Computed values

[transition-state theory on r2SCAN+rVV10] (101) face of α-cristobalite (SiO2) bearing 4.9 single silanols (≡Si–OH) per square nanometre, reaction O-H* + SiCl4 + pyridine → O-SiCl3* + pyridine·HCl (first ligand exchange), cell area 1.63 nm² (remark: this method missed its lab check on barriers): log10 k for the surface reaction of the adsorbed reactant (k in s⁻¹, 100 °C) = 3.4, log10 k for the surface reaction of the adsorbed reactant (k in s⁻¹, 200 °C) = 5.1, log10 k for the surface reaction of the adsorbed reactant (k in s⁻¹, 300 °C) = 6.3, log10 k for the surface reaction of the adsorbed reactant (k in s⁻¹, 400 °C) = 7.1
[transition-state theory on rev-vdW-DF2//r2SCAN+rVV10] β-Si3N4(0001) with 6.0 NH2 and 6.0 NH per nm², reaction N-H* + Si(OMe)4 → N-Si(OMe)3* + MeOH (first ligand exchange), 1.50 nm² cell (remark: r2SCAN+rVV10 missed its lab check on barriers; a higher saddle may lie on the way): log10 k for the surface reaction of the adsorbed reactant (k in s⁻¹, 100 °C) = 0.1, log10 k for the surface reaction of the adsorbed reactant (k in s⁻¹, 200 °C) = 2.7, log10 k for the surface reaction of the adsorbed reactant (k in s⁻¹, 300 °C) = 4.3, log10 k for the surface reaction of the adsorbed reactant (k in s⁻¹, 400 °C) = 5.5